Calculated properties

Formula & Space group & System & Theory & r2SCAN-calculated critical temperature for superconductivity at an electron doping level of 0.05 per atom [K] & r2SCAN superconducting transition temperature from anisotropic theory with 0.05 added electrons per atom [K] & r2SCAN electron-phonon coupling constant λ at a doping of 0.05 electrons per atom & ω$_{log}$ (r2SCAN, electron doping of 0.05 e/atom) [meV] \\
\hline
ScInTe3 & Cmc21 & carriers: electrons, per-atom: 0.05 & r²SCAN & 0.0 & 0.0 & 0.23 & 9.9 \\